Computed values

* rhombohedral In₃VO₆ (space group R3): r2SCAN+U V/N 12.1 Å^3/atom